DFT results

Task: estimate the rev-vdW-DF2 result for an ordered monolayer of the thiol C12H23F3S (R-SH → RS* + ½ H2, R = 12,12,12-trifluorododecyl) on clean NiAl(110) surface (coverage 3.46 molecules nm⁻², 2 per surface cell) (remark: this kind of calculation missed its lab check; such changes were mostly too negative).
Answer: change in work function on coating 0.34 eV

Q: What does BEEF-vdW on rev-vdW-DF2 geometries give for an ordered monolayer of the phosphonic acid C6H2F5O3P (R-PO(OH)2 → RPO3H* + ½ H2, R = pentafluorophenyl) on bare RuAl(110) (2.66 molecules per nm², 1 per cell) (remark: this kind of calculation missed its lab check; r2SCAN+rVV10's magnetism here may be an artefact; such changes were mostly too negative)?
A: The change in work function on coating is 0.21 eV.

Q: What does rev-vdW-DF2 give for an ordered monolayer of the carboxylic acid C12H24O3 (R-COOH → RCOO* + ½ H2, R = 11-hydroxyundecyl) on clean Au(111) single-crystal surface (coverage 3.92 molecules nm⁻², 2 per surface cell) (remark: this kind of calculation missed its lab check; such changes were mostly too negative; without the herringbone reconstruction)?
A: The change in work function on coating is -0.36 eV.

Q: What does BEEF-vdW on rev-vdW-DF2 geometries give for an ordered monolayer of the phosphonic acid C12H27O3P (R-PO(OH)2 → RPO3* + H2, R = dodecyl) on clean Ir(111) single-crystal surface (coverage 3.93 molecules nm⁻², 1 per surface cell) (remark: this kind of calculation missed its lab check; such changes were mostly too negative)?
A: The change in work function on coating is -1.49 eV.

Task: estimate the r²SCAN+rVV10 on rev-vdW-DF2 geometries result for an ordered monolayer of the carboxylic acid C8H8O2 (R-COOH → RCOO* + ½ H2, R = benzyl) on bare Al(111) (3.63 molecules per nm², 1 per cell) (remark: this kind of calculation missed its lab check; such changes were mostly too negative; a thicker slab binds a little more weakly).
Answer: change in work function on coating -1.40 eV

Task: estimate the r²SCAN+rVV10 on rev-vdW-DF2 geometries result for an ordered monolayer of the amine C4H11N (R-NH2 → RNH2*, R = butyl) on bare tetragonal SrTiO3(001), SrO-ended (coverage 3.3 molecules nm⁻², 1 per surface cell) (remark: this kind of calculation missed its lab check; such changes were mostly too negative).
Answer: change in work function on coating (the step in the vacuum level, with no band bending) 0.18 eV

Task: estimate the rev-vdW-DF2 result for an ordered monolayer of the thiol C7H8S (R-SH → RS* + ½ H2, R = benzyl) on clean Ta(110) single-crystal surface (coverage 3.72 molecules nm⁻², 2 per surface cell) (remark: this kind of calculation missed its lab check; such changes were mostly too negative; a ring has leant over, and binds through its carbons).
Answer: change in work function on coating -1.85 eV

Q: What does optB88-vdW on rev-vdW-DF2 geometries give for an ordered monolayer of the thiol C6HF5S (R-SH → RS* + H*, R = pentafluorophenyl, H* on a surface anion) on clean TiO$_2$ anatase (101) (coverage 3.45 molecules nm⁻², 2 per surface cell) (remark: this kind of calculation missed its lab check; such changes were mostly too negative)?
A: The change in work function on coating (the step in the vacuum level, with no band bending) is 0.82 eV.

Task: estimate the optB88-vdW on rev-vdW-DF2 geometries result for an ordered monolayer of the thiol C2H6S (R-SH → RS* + ½ H2, R = ethyl) on bare Rh(111) (4.6 molecules per nm², 2 per cell) (remark: this kind of calculation missed its lab check; such changes were mostly too negative; noisy by about 0.05 eV).
Answer: change in work function on coating -1.72 eV

Q: What does r²SCAN+rVV10 on rev-vdW-DF2 geometries give for an ordered monolayer of C6H6O (R-OH → RO* + ½ H2, R = phenyl) on clean Mo(110) single-crystal surface (coverage 4.09 molecules nm⁻², 2 per surface cell) (remark: this kind of calculation missed its lab check; such changes were mostly too negative; a ring has leant over, and binds through its carbons)?
A: The change in work function on coating is -1.20 eV.

Task: estimate the optB88-vdW on rev-vdW-DF2 geometries result for an ordered monolayer of the phosphonic acid C6H7O3P (R-PO(OH)2 → RPO3H* + H*, R = phenyl, H* on a surface anion) on bare α-Al$_2$O$_3$(1-102) slab (coverage 2.74 molecules nm⁻², 2 per surface cell) (remark: this kind of calculation missed its lab check; such changes were mostly too negative; protons moved, so the layer isn't quite the equation's product).
Answer: change in work function on coating (the step in the vacuum level, with no band bending) -0.16 eV

Task: estimate the rev-vdW-DF2 result for an ordered monolayer of the phosphonic acid C4H11O3P (R-PO(OH)2 → RPO3* + H2, R = butyl) on clean Ag(111) single-crystal surface (coverage 4.63 molecules nm⁻², 1 per surface cell) (remark: this kind of calculation missed its lab check; such changes were mostly too negative).
Answer: change in work function on coating 0.42 eV

Q: What does BEEF-vdW on rev-vdW-DF2 geometries give for an ordered monolayer of the carboxylic acid C9H18O2 (R-COOH → RCOO* + H*, R = octyl, H* on a surface anion) on bare β-Ga2O3(010) (4.37 molecules per nm², 3 per cell) (remark: this kind of calculation missed its lab check; such changes were mostly too negative)?
A: The change in work function on coating (the step in the vacuum level, with no band bending) is -1.85 eV.

Task: estimate the optB88-vdW on rev-vdW-DF2 geometries result for an ordered monolayer of the carboxylic acid C19H38O2 (R-COOH → RCOO* + ½ H2, R = octadecyl) on clean Pd(111) single-crystal surface (coverage 3.81 molecules nm⁻², 1 per surface cell) (remark: this kind of calculation missed its lab check; r2SCAN+rVV10's magnetism here may be an artefact; such changes were mostly too negative; noisy by about 0.05 eV).
Answer: change in work function on coating -1.06 eV

Task: estimate the r²SCAN+rVV10 on rev-vdW-DF2 geometries result for an ordered monolayer of the carboxylic acid C12H22O2 (R-COOH → RCOO* + ½ H2, R = undec-10-enyl) on bare TiN(100) (4.48 molecules per nm², 2 per cell) (remark: this kind of calculation missed its lab check; such changes were mostly too negative).
Answer: change in work function on coating 0.56 eV

Q: What does r²SCAN+rVV10 on rev-vdW-DF2 geometries give for an ordered monolayer of the thiol C10H5F17S (R-SH → RS* + H*, R = 1H,1H,2H,2H-perfluorodecyl, H* on a surface anion) on clean (001) surface of monoclinic ZrO$_2$ (coverage 1.86 molecules nm⁻², 1 per surface cell) (remark: this kind of calculation missed its lab check; such changes were mostly too negative; the surface may rebuild to a lower form)?
A: The change in work function on coating (the step in the vacuum level, with no band bending) is -0.13 eV.

Task: estimate the optB88-vdW on rev-vdW-DF2 geometries result for an ordered monolayer of the carboxylic acid C5H10O2 (R-COOH → RCOO* + H*, R = butyl, H* on a surface anion) on uncoated rutile-phase GeO$_2$(110) (coverage 3.74 molecules nm⁻², 2 per surface cell) (remark: this kind of calculation missed its lab check; sensitive to the slab's thickness; such changes were mostly too negative).
Answer: change in work function on coating (the step in the vacuum level, with no band bending) -2.41 eV

Q: What does BEEF-vdW on rev-vdW-DF2 geometries give for an ordered monolayer of the carboxylic acid C19H38O2 (R-COOH → RCOO* + ½ H2, R = octadecyl) on tetragonal W$_2$N of β-Mo$_2$N type, bare (001) surface (coverage 3.64 molecules nm⁻², 2 per surface cell) (remark: this kind of calculation missed its lab check; such changes were mostly too negative)?
A: The change in work function on coating is -1.13 eV.

Q: What does rev-vdW-DF2 give for an ordered monolayer of the thiol C6H5F9S (R-SH → RS* + H*, R = 1H,1H,2H,2H-perfluorohexyl, H* on a surface anion) on clean AlN(10-10) surface (coverage 2.59 molecules nm⁻², 2 per surface cell) (remark: this kind of calculation missed its lab check; such changes were mostly too negative)?
A: The change in work function on coating (the step in the vacuum level, with no band bending) is 0.11 eV.

Q: What does rev-vdW-DF2 give for an ordered monolayer of the phosphonic acid C12H24F3O3P (R-PO(OH)2 → RPO3H* + ½ H2, R = 12,12,12-trifluorododecyl) on clean Ni(111) single-crystal surface (coverage 4.81 molecules nm⁻², 1 per surface cell) (remark: this kind of calculation missed its lab check; such changes were mostly too negative)?
A: The change in work function on coating is 0.69 eV.

Task: estimate the rev-vdW-DF2 result for an ordered monolayer of the amine C12H27N (R-NH2 → RNH2*, R = dodecyl) on clean TiC(100) surface (coverage 3.57 molecules nm⁻², 1 per surface cell) (remark: this kind of calculation missed its lab check; such changes were mostly too negative).
Answer: change in work function on coating -1.99 eV

Q: What does BEEF-vdW on rev-vdW-DF2 geometries give for an ordered monolayer of the amine C8H19N (R-NH2 → RNH2*, R = octyl) on adsorbate-free wurtzite-structure ZnO(10-10) (coverage 2.98 molecules nm⁻², 1 per surface cell) (remark: this kind of calculation missed its lab check; such changes were mostly too negative)?
A: The change in work function on coating (the step in the vacuum level, with no band bending) is -2.04 eV.

Q: What does r²SCAN+rVV10 on rev-vdW-DF2 geometries give for an ordered monolayer of the phosphonic acid C18H39O3P (R-PO(OH)2 → RPO3H* + H*, R = octadecyl, H* on a surface anion) on bare RuO2(110) (5.1 molecules per nm², 2 per cell) (remark: this kind of calculation missed its lab check; r2SCAN+rVV10's magnetism here may be an artefact; such changes were mostly too negative; not every molecule is bonded to the surface; protons moved, so the layer isn't quite the equation's product; without spin, though the layer may be magnetic)?
A: The change in work function on coating is -0.69 eV.

Q: What does r²SCAN+rVV10 on rev-vdW-DF2 geometries give for an ordered monolayer of the carboxylic acid C13H26O2 (R-COOH → RCOO* + ½ H2, R = dodecyl) on clean Ti(0001) single-crystal surface (coverage 5.39 molecules nm⁻², 2 per surface cell) (remark: this kind of calculation missed its lab check; r2SCAN+rVV10's magnetism here may be an artefact; such changes were mostly too negative; a carboxylate has bent over, and binds through its carbon too; without spin, though the layer may be magnetic)?
A: The change in work function on coating is -1.66 eV.